Simulation summary

compound & symmetry & system & method & shortest distance between the two Cd atoms [Å] \\
\hline
Hf5CdSi4 & P1 & close pair & r2SCAN & 3.198 \\